{"formula": "thallium interstitial in amorphous Al₂O₃", "case": "charge state q = +3, lowest-energy site per supercell, averaged over supercells", "xc": "DFT (r2SCAN)", "remark": "a learned potential made the glass", "QTAIM charge of Tl [e]": 1.62, "total magnetic moment [Bohr magnetons]": 0.0}